Calculated properties

Zr4InGa (space group C2/m) by DFT (r2SCAN) -> ΔHf -0.36 eV per atom
Mg2Cd3S3Te2 (space group R3m), +1.6% uniaxial strain along [11-20] by PET-OMat-S+D3(BJ) (machine-learned potential) -> volume 27.9 A^3/atom
LaAu2Al (space group R-3m) by PET-OMat-S (machine-learned potential) (remark: doubtful: it relaxed to a cell whose proportions differ from the given one's by over 8%) -> c44 20.05 GPa, VRH Poisson's ratio 0.373, speed of sound (longitudinal, polycrystalline) 3.320 km/s, shear sound speed (polycrystalline) 1.496 km/s, θD^el 177.1 K
In4BAs5 (space group R3m) by DFT (r2SCAN) -> volume 25.7 A^3/atom
Ba2SrIn2 (space group P-3m1) by DFT (r2SCAN) -> ρλ along the c-axis 65.74 10⁻¹⁶ Ω m²
In4LiI5 (space group R-3m) by PET-OMat-S (machine-learned potential) -> lowest zone-centre optic mode frequency (negative when imaginary) 22.51 1/cm
LiYSeTe (space group R3m) by HSE06+BSE -> electron–hole binding energy of the lowest direct excitonic state 0.387 eV, energy of the first bright exciton 2.587 eV
anti-Ruddlesden–Popper Ca4Bi2O, under +2.25% shear between [001] and [110] by hybrid DFT (HSE06) -> calculated Eg 1.41 eV
L10 VIr (space group P4/mmm) by DFT (PBEsol) -> ΔHf -0.51 eV per atom
Y3Sc2Al2N7 (space group I4/mmm) by HSE12s -> calculated minimum direct energy gap 1.243 eV, directionally averaged hole effective mass (harmonic mean) 0.370 m_e
CsBaF3 (space group R3c) by HSE06+BSE -> real part of the complex refractive index at 589 nm with excitonic effects 1.578
GaAl3Sb3As (space group R3m) by LAK -> directionally averaged hole effective mass (harmonic mean) 0.160 m_e
Os4Si3Ge (space group R3) by MS-PBEl -> directionally averaged hole effective mass (harmonic mean) 1.128 m_e
BaBi2Se4 (space group R-3m) by rVV10 -> calculated minimum direct energy gap 0.411 eV
Na2InAlSe4 (space group I-4), at the lattice parameters of Ag2InAlSe4 by DD-RSH-CAM -> calculated minimum direct energy gap 4.094 eV
L12 CrPd3 (space group Pm-3m), +4.5% shear strain between [110] and [001] by DFT-LDA (remark: not the ground state) -> near-Fermi-level density of states (DOS, window half-width ≈ 0.2 eV) 1.402 states/eV per atom, ⟨vF⟩ 2.426 10⁵ m/s, spin polarization near the Fermi level 60.16 %, largest atomic spin magnetic moment 2.560 μ_B
Y2BiO2 (space group I4/mmm) by AM05+U -> near-Fermi-level density of states (DOS, window half-width ≈ 0.2 eV) 0.120 states/eV per atom
Sc3BiSeTe5 (space group Cm), +2% equibiaxial strain in (100), other strain components zero by r²SCAN+rVV10 -> lowest zone-centre optic mode frequency (negative when imaginary) 41.89 1/cm
RbHS (space group I4/m) by r²SCAN+D3(BJ) -> volume 22.1 A^3/atom
Li2AuCl (space group Fm-3m) by DFT (PBEsol) -> directionally averaged hole effective mass (harmonic mean) 0.201 m_e
MgGa2S4 (space group P-42m) by SOGGA -> c33 60.74 GPa, c44 25.15 GPa, VRH Poisson's ratio 0.298, speed of sound (longitudinal, polycrystalline) 4.899 km/s, shear sound speed (polycrystalline) 2.630 km/s, θD^el 315.4 K
ZnPdAu6 (space group I4/mmm) by DFT (r2SCAN) -> ΔHf -0.14 eV per atom
Bi3S3O2 (space group I4/mmm), under uniaxial strain of -3% in the [100] direction by rMS-RPBEl (remark: doubtful: the gap is so narrow that the bands may be crossed or inverted) -> calculated Eg 0.12 eV
Pb3SnO6 (space group R-3), under uniaxial strain of +2% in the [11-20] direction by hybrid DFT (HSE06) -> calculated Eg 1.63 eV